Within B3LYP-D4/C-PCM, the third transition state in the aqueous cleavage of the Al-N bond of Al(NH2)2(NH3)-NHAl(NH2)2(NH3) (a cluster model of AlN) by F⁻ (3 further explicit waters, etchant at 1 mol/L, a path on which the metal first binds the new group; at this point: Al-N breaks) is found to have a Al-N distance (bond to the leaving group) of 3.110 Å and a magnitude of the imaginary frequency of 84 cm-1.
an intermediate of the gas-phase ligand exchange Sc(N(CH3)2)3 + Al(CH3)3 → Sc(N(CH3)2)2(CH3) + Al(N(CH3)2)(CH3)2 (singlet, with both the old and the new bonds) was studied in ωB97X-D3(BJ), where its Al-N distance (bond that the reaction forms) equals 1.95 Å and its Al-N Mayer bond order (bond that the reaction forms) equals 0.57.